Computed values

crystal	system	theory	remark	shortest Cl-Si distance from the solute [angstrom]	shortest Cl-O distance from the solute [angstrom]	Bader charge of the Cl solute [e]	V_Voronoi of the Cl solute [Å³]
Cl substituting for Ni at the coincidence interface of Si-terminated NiSi2(111) with O-terminated α-quartz SiO2(0001)	preferred site, area per solute 0.88 nm², surface cell ratio 7:4, relative rotation 19.1°, residual SiO2 strain 2.4% / 2.4%	r2SCAN	an idealized interface, with no sites tried inside the SiO2; the partner has distorted	2.07	2.76	-0.81	19.2